Calculated properties

Formula & Symmetry & Case & Method & Remark & Result \\
\hline
MgZnSe$_{2}$ (magnesium zinc selenide) & P$\bar{4}$m2 & point defect W$_\text{Zn}$, alloy with an ordered atomic arrangement & DD-RSH-CAM & - & emission width at 300 K (electron capture at charge +2) 0.40 eV \\
HfZrO4 & P21 & Rh on Zr's site, an ordered alloy & DFT-HSE06 & - & emission width at 300 K (hole capture at charge -2) 0.74 eV \\
Ga$_{7}$AlAs$_{8}$ (gallium aluminum arsenide) & F$\bar{4}$3m & point defect Pd$_\text{Al}$, alloy with an ordered atomic arrangement & DFT-HSE06 & - & emission width at 300 K (electron capture at charge 0) 0.18 eV \\
InAl$_{3}$P$_{4}$ (indium aluminum phosphide) & P$\bar{4}$3m & point defect Co$_\text{i}$, alloy with an ordered atomic arrangement & DFT-HSE06 & a lower state may be missing; this method missed its lab check on levels & emission width at 300 K (electron capture at charge +2) 0.26 eV \\
Al$_{4}$Sb$_{3}$As & P$\bar{4}$3m & point defect Sn$_\text{Sb}$, alloy with an ordered atomic arrangement & DFT-HSE06 & not converged with the cell's size; not checked against measurements & emission width at 300 K (electron capture at charge 0) 0.24 eV \\
Al$_{2}$SbAs & P$\bar{4}$m2 & point defect Ir$_\text{Al}$, alloy with an ordered atomic arrangement & DFT-HSE06 & - & emission width at 300 K (electron capture at charge +1) 0.24 eV \\
cubic scandia & - & point defect Ru$_\text{i}$ & DFT-HSE06 & a lower state may be missing; this method missed its lab check on levels & emission width at 300 K (hole capture at charge +1) 0.78 eV \\
1T-hafnium disulphide & P$\bar{3}$m1 & point defect Cu$_\text{Hf}$ & DD-RSH-CAM & a lower state may be missing; a charge may not be stable; this method missed its lab check on levels & emission width at 300 K (electron capture at charge -1) 0.35 eV \\
InAl$_{3}$As$_{4}$ (indium aluminum arsenide) & P$\bar{4}$3m & point defect Na$_\text{In}$, alloy with an ordered atomic arrangement & DD-RSH-CAM & not converged with the cell's size & emission width at 300 K (electron capture at charge -1) 0.31 eV \\
Al$_{7}$BN$_{8}$ & Cm & point defect Pb$_\text{Al}$, ordered alloy, Wyckoff position 4b, coordinated by 4 N at an average distance of 1.90 Å & DD-RSH-CAM & this method missed its lab check on levels & emission width at 300 K (hole capture at charge 0) 0.66 eV \\
MgZnO$_{2}$ (magnesium zinc oxide) & Pmc2$_{1}$ & point defect Pb$_\text{Zn}$, alloy with an ordered atomic arrangement & DD-RSH-CAM & - & emission width at 300 K (electron capture at charge +2) 0.70 eV \\
hafnon (hafnium orthosilicate) & - & point defect Ni$_\text{Hf}$ & DD-RSH-CAM & this method missed its lab check on levels & emission width at 300 K (electron capture at charge -1) 0.87 eV \\
monoclinic arsenic selenide & - & point defect Bi$_\text{Se}$, 4e Wyckoff site, 2 As neighbours, mean distance 2.45 Å & DFT-HSE06 & not checked against measurements & emission width at 300 K (hole capture at charge -1) 0.20 eV \\
GaAl$_{3}$P$_{4}$ (gallium aluminum phosphide) & P$\bar{4}$3m & point defect Ru$_\text{Ga}$, alloy with an ordered atomic arrangement & DFT-HSE06 & - & emission width at 300 K (electron capture at charge +1) 0.27 eV \\
MgAl2O4 spinel & Fd-3m & Ce on Al's site & DFT-HSE06 & not checked against measurements & emission width at 300 K (hole capture at charge 0) 0.77 eV \\
MgZn3Se4 & P-43m & Ta on Mg's site, an ordered alloy & DFT-HSE06 & - & emission width at 300 K (electron capture at charge +2) 0.31 eV \\
rhombohedral BTO & - & point defect Ag$_\text{Ti}$ & DFT-HSE06 & - & emission width at 300 K (electron capture at charge -2) 0.69 eV \\
zircon (ZrSiO$_{4}$) & - & point defect Ce$_\text{Si}$ & DD-RSH-CAM & a charge may not be stable; not checked against measurements & emission width at 300 K (hole capture at charge -1) 0.83 eV \\
rutile GeO2 & P42/mnm & Cd on Ge's site & DFT-HSE06 & - & emission width at 300 K (electron capture at charge -1) 0.59 eV \\
wurtzite cadmium selenide & - & point defect Re$_\text{Cd}$ & DFT-HSE06 & - & emission width at 300 K (electron capture at charge +2) 0.26 eV \\
cristobalite-like germanium diselenide & I$\bar{4}$2d & point defect Mn$_\text{Ge}$ & DFT-HSE06 & this method missed its lab check on levels & emission width at 300 K (hole capture at charge -2) 0.28 eV \\
Ga$_{3}$AlP$_{4}$ (gallium aluminum phosphide) & P$\bar{4}$3m & point defect Li$_\text{Al}$, alloy with an ordered atomic arrangement & DFT-HSE06 & not converged with the cell's size; a charge may not be stable & emission width at 300 K (electron capture at charge -1) 0.35 eV \\
MgZn$_{7}$Se$_{8}$ (magnesium zinc selenide) & F$\bar{4}$3m & point defect Rh$_\text{Mg}$, alloy with an ordered atomic arrangement & DD-RSH-CAM & - & emission width at 300 K (hole capture at charge -1) 0.31 eV \\
zinc orthostannate (Zn$_{2}$SnO$_{4}$) & P4$_{1}$22 & point defect Na$_\text{Zn}$, site 4a, first coordination shell 6 × O, average site–O distance 2.12 Å & DD-RSH-CAM & this method missed its lab check on levels & emission width at 300 K (electron capture at charge 0) 0.72 eV \\